First-principles data

Task: estimate the r2SCAN result for S substituting for Cu at the coincidence interface of Al-terminated θ-CuAl2(001) with O-terminated α-quartz SiO2(0001) (substituting on the most compressed Cu site, one solute atom per 1.08 nm², matched at 3:5 surface cells, rotated by 15°, SiO2 strained by 3.5% and -0.4%) (remark: not checked against measurements; an idealized interface, with no sites tried inside the SiO2; the partner has distorted).
Answer: segregation energy from its most stable form, off the lattice sites beside an empty Cu site, in bulk CuAl2 (negative if bound) -0.37 eV

Q: What does PBEsol ΔSCF on r2SCAN+rVV10 geometries give for a Cl atom (bonded to Mo, and to Pt of the surface; Cl-Mo 2.37 Å, Cl-surface Pt 2.53 Å) of intact adsorbed MoO2Cl2 on bare Pt(111) surface (surface coverage 0.94 nm⁻²) (remark: not checked against measurements; partly dissociated, with a bond stretched by over 18%)?
A: The ΔBE(Cl 2p3/2) vs. Cl bonded to Mo in MoO2Cl2(g) (adsorbate-free surface work function Φ added) is -2.49 eV.

Q: What does DD-r2SCAN give for P on Si's site next to P on Si's site in Si2N2O (space group Cmc21) (in its lowest form at each charge) (remark: not checked against measurements)?
A: The charge-state -2 relaxation volume, Fermi level pinned to the valence band edge is 12.4 Å³, the V_rel (q = -2, E_F = CBM) is -7.9 Å³, the formation energy shift per percent of tensile biaxial (001) strain, q = -2, at E_F = E_V is -209 meV/% and the strain coefficient of the formation energy for uniaxial stress along [100], tension positive, charge state q = -2, E_F = VBM is -33 meV/%.

Task: estimate the LAK on r2SCAN geometries result for an O atom (bonded to 3 Ga at 1.81 to 2.13 Å) in amorphous In-Ga oxide (In:Ga = 1:5) (defect-free, quenched sample 5) (remark: such values missed their lab check; a learned potential made the glass).
Answer: ¹⁷O QCC (C_Q) 2.47 MHz